| crystal | symmetry | system | theory | result |
|---|---|---|---|---|
| cubic NbBaO3 | - | - | HISS | average DOS within approximately ±0.4 eV of the Fermi level 0.212 states/eV per atom |
| tetragonal Sn2Ta | I4/mcm, no. 140 | - | r2SCAN | average DOS within approximately ±0.4 eV of the Fermi level 0.511 states/eV per atom; direction-averaged Drude plasma frequency 5.277 eV; basal-plane Drude plasma energy ħω_p 5.028 eV; Drude plasma frequency for light polarized along c 5.744 eV; product of resistivity and electron mean free path, averaged over directions 11.70 10⁻¹⁶ Ω m²; resistivity–mean free path product in the basal plane 12.37 10⁻¹⁶ Ω m² |
| Mg3Y6Al2In | Immm | - | HSE06 | average DOS within approximately ±0.4 eV of the Fermi level 0.467 states/eV per atom |
| NbTeS | P2/m | - | rev-vdW-DF2 | average DOS within approximately ±0.4 eV of the Fermi level 0.566 states/eV per atom; ΔH_mix relative to NbTe2 (P-3m1) and NbS2 (P-3m1) -8.745 meV atom⁻¹ |
| monoclinic Pt2Hf2S2Te5Se | Cm, no. 8 | - | LDA | average DOS within approximately ±0.4 eV of the Fermi level 0.271 states/eV per atom |
| trigonal Pd9V2Ta | P-3m1, no. 164 | - | PBEsol+SOC | average DOS within approximately ±0.4 eV of the Fermi level 0.793 states/eV per atom; max. atomic spin moment m_s 1.741 μB; magnitude of the largest atomic orbital magnetic moment 0.017 μB |
| monoclinic Fe3YLa2Si6 | C2/m, no. 12 | +2.25% shear strain between [100] and [010] | r2SCAN | average DOS within approximately ±0.4 eV of the Fermi level 0.702 states/eV per atom; strain energy per atom 1.745 meV atom⁻¹; shear stress 1.450 GPa |
| C3Si5Ge8 | R3m | - | r2SCAN | average DOS within approximately ±0.4 eV of the Fermi level 0.064 states/eV per atom |
| tetragonal MnMoV2 | P4/mmm, no. 123 | - | HISS | average DOS within approximately ±0.4 eV of the Fermi level 0.498 states/eV per atom |
| orthorhombic In2AlPd9 | Immm, no. 71 | +1.6% biaxial strain in the (001) plane | r2SCAN | average DOS within approximately ±0.4 eV of the Fermi level 0.478 states/eV per atom; strain energy per atom 3.809 meV atom⁻¹; mean in-plane stress (negative in compression) 2.231 GPa |
| orthorhombic Hf2TiGe6 | C222, no. 21 | - | LDA | average DOS within approximately ±0.4 eV of the Fermi level 0.435 states/eV per atom |
| V3MoSe2Te6 | P3m1 | on the lattice of W3MoSe2Te6 | LDA | average DOS within approximately ±0.4 eV of the Fermi level 0.702 states/eV per atom; DOS spin polarization near E_F -5.67 %; max. atomic spin moment m_s 0.566 μB |
| AsSe | C2/m | on the lattice of AuSe | HSE06 | average DOS within approximately ±0.4 eV of the Fermi level 0.519 states/eV per atom |
| tetragonal CoZr2 | I4/mcm, no. 140 | - | r2SCAN | average DOS within approximately ±0.4 eV of the Fermi level 1.031 states/eV per atom; max. Γ phonon freq. (computed cell) 207.2 cm⁻¹ |
| hexagonal NbV3Hf2N6 | P-6m2, no. 187 | - | PBEsol | average DOS within approximately ±0.4 eV of the Fermi level 0.419 states/eV per atom; Voigt–Reuss–Hill shear modulus 172.7 GPa; Young's modulus (Voigt–Reuss–Hill average) 436.9 GPa; c11 563.4 GPa; c12 177.8 GPa; c13 163.2 GPa |
| trigonal Pb4S3SeTe4 | P3m1, no. 156 | - | r2SCAN+rVV10 | average DOS within approximately ±0.4 eV of the Fermi level 0.663 states/eV per atom |